Calculated properties

wurtzite gallium nitride, F on the N site paired with Zn on the Ga site, charge -1 / DFT (r2SCAN) / q_Bader(N) for one atom 3.7 Å from the defect center: -1.62 e / q_Bader(Ga) for one atom 3.9 Å from the defect center: 1.61 e / q_Bader(Ga) for one atom 4.0 Å from the defect center: 1.61 e / q_Bader(N) for one atom 4.1 Å from the defect center: -1.62 e / q_Bader(Ga) for one atom 4.2 Å from the defect center: 1.61 e